According to PBEsol, Au4MnZr (C2/m) has a magnetic moment of 0.70 μ_B/atom.

According to r2SCAN+D3(BJ)-ATM, KLiS2Sn (C2/m) (remark: doubtful: it includes the strain energy of another functional's geometry) has a heat of formation of -1.15 eV per atom.

According to HSE06, AuEuGe (P-6m2) has a frequency of the lowest Γ-point optical mode (negative values denote imaginary frequencies) of 95.37 cm^-1.

According to optB88-vdW, LaNaOSe (P4/nmm) has a calculated VBM–CBM gap of 2.80 eV.

At the r2SCAN level, Ga2In5N7 (R3m) shows a mean atomic volume of 14.4 Å3/atom.

According to rev-vdW-DF2, hexagonal CW (P-6m2) (+1.6% [0001] uniaxial strain) (remark: without LO-TO splitting) has a highest phonon wavenumber at q = 0 (without LO–TO splitting) of 598 cm^-1.

At the vdW-DF2 level, MoCo (P4/mmm) (remark: without LO-TO splitting) shows a highest phonon wavenumber at q = 0 (without LO–TO splitting) of 210 cm^-1.

At the r2SCAN level, AgPtSbZn (F-43m) shows a frequency of the lowest Γ-point optical mode (negative values denote imaginary frequencies) of -38.95 cm^-1.